First-principles data

CsRbMgSn (space group Amm2)
functional: r²SCAN shifted to the HSE06 gap
calculated absorption edge offset above Eg: 0.43 eV
direct absorption edge (α = 10 μm⁻¹): 1.49 eV
direct absorption coefficient at 589 nm: 51 per μm
η_max of an ideal 0.5 μm thick solar cell (direct transitions only): 10.7 %

Au3ScO6 (space group P-1)
functional: r²SCAN shifted to the HSE06 gap
calculated absorption edge offset above Eg: 0.22 eV
direct absorption edge (α = 10 μm⁻¹): 4.28 eV
direct absorption coefficient at 589 nm: 0.00 per μm
η_max of an ideal 0.5 μm thick solar cell (direct transitions only): 7.8 %

KIrH2Cl8 (space group P-1)
functional: r²SCAN+rVV10 shifted to the HSE06 gap
calculated absorption edge offset above Eg: 0.02 eV
direct absorption edge (α = 10 μm⁻¹): 1.22 eV
η_max of an ideal 0.5 μm thick solar cell (direct transitions only): 32.0 %

Cs4YNp3S8 (space group R-3m)
functional: r²SCAN+rVV10 shifted to the HSE06 gap
calculated absorption edge offset above Eg: 0.06 eV
direct absorption edge (α = 10 μm⁻¹): 2.16 eV
direct absorption coefficient at 589 nm: 9.5 per μm
η_max of an ideal 0.5 μm thick solar cell (direct transitions only): 31.0 %